{"compound": "tetragonal HfZrPd₂", "space_group": "P4/mmm", "method": "r²SCAN", "mean net atomic charge of Hf from Bader analysis [e]": 1.56, "mean net atomic charge of Zr from Bader analysis [e]": 1.56, "mean net atomic charge of Pd from Bader analysis [e]": -1.56}
{"compound": "hexagonal YRhZn", "space_group": "P6̄2m", "method": "r²SCAN", "Y 4d PDOS per atom integrated over occupied states": 2.2, "band center ε_4d − EF of occupied Y states [eV]": -2.54, "Rh 4d PDOS per atom integrated over occupied states": 8.6, "band center ε_4d − EF of occupied Rh states [eV]": -2.40, "Zn 3d PDOS per atom integrated over occupied states": 10, "band center ε_3d − EF of occupied Zn states [eV]": -7.26}
{"compound": "tetragonal WOI₃", "space_group": "P4₂/mnm", "method": "r2SCAN+U+rVV10", "ΔEf [eV per atom]": -0.70}
{"compound": "tetragonal UGeO₄", "space_group": "I4₁/a", "method": "HSE", "computed minimum vertical gap between the valence and conduction bands [eV]": 3.07}
{"compound": "LiPmSe2", "space_group": "R-3m", "method": "r²SCAN", "ΔEf [eV per atom]": -1.93}
{"compound": "cubic Sr₃Pd₂₀Si₆", "space_group": "Fm3̄m", "method": "r²SCAN", "average volume of strontium atoms by Bader partitioning [Å3]": 16.0, "average volume of palladium atoms by Bader partitioning [Å3]": 18.1, "average volume of silicon atoms by Bader partitioning [Å3]": 10.3}
{"compound": "tetragonal CaScTaIr₂", "space_group": "I4̄m2", "method": "r²SCAN", "Sc 3d PDOS per atom integrated over occupied states": 1.9, "band center ε_3d − EF of occupied Sc states [eV]": -2.42, "Ta 5d PDOS per atom integrated over occupied states": 4.0, "band center ε_5d − EF of occupied Ta states [eV]": -2.55, "Ir 5d PDOS per atom integrated over occupied states": 8.1, "band center ε_5d − EF of occupied Ir states [eV]": -3.09}
{"compound": "La2TcO5", "space_group": "I4/m", "method": "r2SCAN shifted to the HSE06 gap", "refractive index at 589 nm (E ⊥ c)": 2.56, "RI at 589 nm (along c)": 2.65}
{"compound": "monoclinic BaAuSn₂", "space_group": "C2/c", "system": "119Sn Mössbauer resonance", "method": "r²SCAN", "δ(Sn) relative to CaSnO₃ or SnO₂ [mm/s]": 2.14, "quadrupolar splitting for Sn [mm/s]": 1.12, "principal component of the electric field gradient at the tin site [×10²¹ V/m²]": -12.7, "Sn-site field-gradient asymmetry parameter": 0.63}
{"compound": "cubic Ra₂ScNpO₆", "space_group": "Fm3̄m", "method": "r²SCAN", "electron band mass [m0]": 20.00}
{"compound": "trigonal Ba₃Mg₂", "space_group": "P3̄m1", "method": "r²SCAN", "magnetization [T]": 0.027, "spin polarization at the Fermi level [%]": 11}
{"compound": "monoclinic Bi₂NiTcO₆", "space_group": "P2₁/c", "method": "r2SCAN+U", "E above hull [meV/atom]": 32, "mass per unit volume [g/cm3]": 9.07, "formation energy with SOC [eV per atom]": -1.345}
{"compound": "hexagonal La₅Sn₃S", "space_group": "P6₃/mcm", "method": "r²SCAN", "La 5d contribution to N(EF) in states per eV per La atom": 0.73, "La 4f contribution to N(EF) in states per eV per La atom": 0.051, "Sn 5s contribution to N(EF) in states per eV per Sn atom": 0.007, "Sn 5p contribution to N(EF) in states per eV per Sn atom": 0.092, "S 3p contribution to N(EF) in states per eV per S atom": 0.029}
{"compound": "ScNiAl3", "space_group": "P21/m", "method": "r²SCAN", "mean net atomic charge of Sc from Bader analysis [e]": 1.46, "mean net atomic charge of Ni from Bader analysis [e]": -3.78, "mean net atomic charge of Al from Bader analysis [e]": 0.77}
{"compound": "tetragonal SrHAt", "space_group": "P4/nmm", "method": "r2SCAN+rVV10 shifted to the HSE06 gap", "long-wavelength index of refraction": 2.13, "high-frequency dielectric constant ε∞": 4.56, "n at 589 nm": 2.23, "optical anisotropy Δn in the long-wavelength limit": 0.004, "Δn at 589 nm": 0.020, "V-number": 17}
{"compound": "tetragonal Ca₂YCu₂", "space_group": "P4/mbm", "method": "r²SCAN", "Y 4d PDOS per atom integrated over occupied states": 2.4, "band center ε_4d − EF of occupied Y states [eV]": -1.22, "Cu 3d PDOS per atom integrated over occupied states": 9.8, "band center ε_3d − EF of occupied Cu states [eV]": -3.01}
{"compound": "monoclinic POCl₂F", "space_group": "P2₁/c", "method": "r2SCAN+rVV10", "computed band gap [eV]": 5.79}
{"compound": "rhombohedral Sc₂CoZn₁₆", "space_group": "R3m", "method": "r²SCAN", "largest on-site spin moment (sphere-integrated) [μ_B]": 1.67}
{"compound": "monoclinic TlMnAuCl₆", "space_group": "C2", "method": "r2SCAN+U+rVV10 shifted to the HSE06 gap", "n(589 nm) at 32° from c": 1.87, "index of refraction for b-polarized light (589 nm)": 2.25, "refractive index for 589 nm light polarised at an angle of 39° to the a-axis": 2.34}
{"compound": "orthorhombic RbYHgS₃", "space_group": "Cmcm", "method": "r2SCAN+rVV10 shifted to the HSE06 gap", "refractive index na at 589 nm": 2.39, "index of refraction for b-polarized light (589 nm)": 2.29, "RI at 589 nm (along c)": 2.53}
{"compound": "Nb14InSn", "space_group": "Cmmm", "method": "r²SCAN", "first-neighbor distance r(Nb–Nb) [Å]": 2.80, "minimum Nb–In interatomic distance [Å]": 2.89, "minimum Nb–Sn interatomic distance [Å]": 2.89}
{"compound": "orthorhombic TaF₅ (tantalum pentafluoride)", "space_group": "Pnma", "method": "r2SCAN+rVV10", "electron effective mass for density of states calculations [m0]": 13, "Nc at room temperature [per cm³]": 1.2e+21, "energy separation between the two lowest conduction bands [eV]": 0.00, "effective mass of holes [m0]": 19, "hole DOS effective mass [m0]": 32, "valence-band effective DOS at room temperature [per cm³]": 4.5e+21}
{"compound": "Sr2CuAsN", "space_group": "P21/m", "method": "r²SCAN", "bulk elastic modulus [GPa]": 60}
{"compound": "orthorhombic MgSnP₁₄", "space_group": "Pnma", "method": "HSE", "computed band gap [eV]": 2.00}
{"compound": "tetragonal Sc₂IrIn₈", "space_group": "P4/mmm", "method": "r²SCAN", "bare plasma frequency ωpl [eV]": 4.54, "Fermi velocity vF (rms) [×10⁵ m/s]": 7.00, "ρ0λ product [×10⁻¹⁶ Ω m²]": 17.6, "min. plasma freq. [eV]": 3.59, "maximum plasma energy ħω_p [eV]": 4.94, "electrical resistivity times electron mean free path (ρ·λ) for transport along the best axis [×10⁻¹⁶ Ω m²]": 15.3}
{"compound": "hexagonal Ba₃Sr₂InAl₅", "space_group": "P6̄m2", "method": "r²SCAN", "Ba 5d contribution to N(EF) in states per eV per Ba atom": 0.44, "Sr 4d contribution to N(EF) in states per eV per Sr atom": 0.43, "In 5s contribution to N(EF) in states per eV per In atom": 0.007, "In 5p contribution to N(EF) in states per eV per In atom": 1.37, "Al 3p contribution to N(EF) in states per eV per Al atom": 0.32}
{"compound": "orthorhombic CoNiGe", "space_group": "Pnma", "method": "r²SCAN", "Co 3d contribution to N(EF) in states per eV per Co atom": 0.77, "Ni 3d contribution to N(EF) in states per eV per Ni atom": 0.61, "Ge 4s contribution to N(EF) in states per eV per Ge atom": 0.020, "Ge 4p contribution to N(EF) in states per eV per Ge atom": 0.17}
{"compound": "hexagonal Ba₄SrAl₅Ge", "space_group": "P6̄m2", "method": "r²SCAN", "imaginary dielectric function ε2 (interband only) at 3 eV": 14, "imaginary dielectric function ε2 (interband only) at 5 eV": 4.3}
{"compound": "hexagonal Li₅MnOF₅", "space_group": "P6̄m2", "method": "HSE", "magnitude of the largest Mn magnetic moment within atomic spheres [μ_B]": 3.92}
{"compound": "tetragonal BaCoAuP", "space_group": "P4/nmm", "method": "r²SCAN", "elastic tensor component C11 [GPa]": 141, "elastic tensor component C12 [GPa]": 42.8, "elastic tensor component C13 [GPa]": 48.5, "elastic tensor component C33 [GPa]": 113, "elastic tensor component C44 [GPa]": 19.1, "elastic tensor component C66 [GPa]": 58.4}
{"compound": "orthorhombic LuSi (lutetium monosilicide)", "space_group": "Cmcm", "method": "r²SCAN", "mean atomic volume [Å³ per atom]": 19.8}
{"compound": "tetragonal NpSi₂ (neptunium disilicide)", "space_group": "I4₁/amd", "method": "r²SCAN", "Np 6d contribution to N(EF) in states per eV per Np atom": 0.37, "Np 5f contribution to N(EF) in states per eV per Np atom": 1.03, "Si 3p contribution to N(EF) in states per eV per Si atom": 0.20}